Computed values

At the r2SCAN level, an isolated Au solute atom in orthorhombic Ir3B2 [Fdd2, no. 43] shows a solution energy of Au on the Ir site of 0.98 eV, an enthalpy of solution of Au substituting for Ir at the solubility limit of 0.98 eV and a relaxation volume of Au on the Ir site of 2.5 Å³.